At the r2SCAN meta-GGA level, the P_{N}-S_{N} associate in wurtzite gallium mononitride (space group P6_3mc) (charge +1, atom: S with 4 Ga at 2.23 to 2.27 Å, part of the defect) shows a net Bader charge on S in the ground state of -1.01 e.
At the r2SCAN on r2SCAN+rVV10 geometries level, an S atom (in SH; bonded to H, and to Ga of the surface; accepting an H bond from O) of the adsorbed product of the step OH* + H2S → SH* + H2O on hydroxyl-covered β-Ga2O3(010) slab with 5.8 terminal and 5.8 bridging OH per nm² of surface (surface coverage 0.73 nm⁻²) (remark: the product may have lower forms) shows a S Bader charge (ground state) of -0.50 e, a final-state partial charge on S from Bader analysis, including the charge of the core hole of -0.29 e and a change in adsorbate Bader electron population from the ground state to the core-hole state (overestimates electron transfer) of 0.36.
According to r2SCAN meta-GGA, one S atom captured by the Ni monovacancy in dinickel silicide (space group Pnma) (lowest-energy Ni site, S coordinated by 8 Ni, one Si atom moved from its own sublattice to the Ni sublattice) has a partial charge on sulfur from Bader analysis of -0.67 e and a QTAIM atomic basin volume of S of 13.0 Å3.
According to r2SCAN meta-GGA, the Re_{Mo}-Se_{S} associate in 2H-moly disulfide (space group P6_3/mmc) (2H phase, at the experimental lattice parameters, q = -1) has a Bader partial charge q on one sulfur atom lying 3.4 Å from the defect center of -0.57 e, a Bader partial charge q on one molybdenum atom lying 3.5 Å from the defect center of 1.24 e, a Bader partial charge q on one sulfur atom lying 3.6 Å from the defect center of -0.64 e, a Bader partial charge q on one molybdenum atom lying 3.9 Å from the defect center of 1.23 e, a Bader partial charge q on one molybdenum atom lying 4.0 Å from the defect center of 1.27 e and a Bader partial charge q on one sulfur atom lying 4.1 Å from the defect center of -0.64 e.
According to r2SCAN meta-GGA, S_{Zn} in zinc-blende ZnS (space group F-43m) (charge 0, atom: S with 3 Zn at 2.25 Å, 3.2 Å from the defect) has a net Bader charge on S in the ground state of -0.92 e and a shift in the QTAIM atomic charge of S from its value in the defect-free crystal of 0.02 e.
At the r2SCAN meta-GGA level, one sulfur atom introduced into the amorphous TiN structure (in one cell, at the highest saddle of the easiest endless path, with nearby atoms N 1.66, Ti 2.29, Ti 2.35, Ti 2.47, Ti 2.82 Å away) (remark: a learned potential made the glass) shows a S net atomic charge (Bader partitioning) of -0.24 e, an estimated sulfur partial volume v_S of 16.8 Å3 and a greatest distance moved by a host atom (one of the titanium atoms) of 0.98 angstrom.
At the r2SCAN meta-GGA level, diffusion of interstitial S in ScAl (space group Pm-3m) (highest saddle point for 3D diffusion, S coordinated by 3 Al and 2 Sc, host Al displaced from lattice sites) shows a partial charge on sulfur from Bader analysis of -1.89 e and a QTAIM atomic basin volume of S of 22.8 Å3.
At the r2SCAN meta-GGA level, Ta on W's site next to interstitial H in 2H-WS2 (space group P63/mmc) (2H polytype, at the measured lattice, charge 0, atom: S with 2 W at 2.41 Å and 1 Ta at 2.42 Å, 2.4 Å from the defect) shows a net Bader charge on S in the ground state of -0.74 e and a shift in the QTAIM atomic charge of S from its value in the defect-free crystal of -0.06 e.
According to r2SCAN meta-GGA, cleavage along a (10-10) plane doped with S at N sites in aluminium nitride (space group P6_3mc) (hexagonal wurtzite, sulfur at 1.62 atoms per nm² or 1 per 4 primitive cells in the plane, uncharged cell, to be split between atomic planes 1.79 Å apart exposing Al and N on both surfaces, S embedded in the host before separation) has a partial charge on sulfur from Bader analysis of -1.68 e, a minimum S-Al distance of 2.206 angstrom, a local magnetic moment on S of 0.00 μ_B and an expansion perpendicular to the sheet of 0.12 angstrom.
At the r2SCAN meta-GGA level, the S_{C}-S_{C} associate in 4H-carborundum (4H polytype, charge 0, on the C site with 4 Si at 1.89 Å and the C site with 4 Si at 1.88 to 1.90 Å, atom: S with 4 Si at 2.12 to 2.43 Å, part of the defect) shows a net Bader charge on S in the ground state of -1.58 e.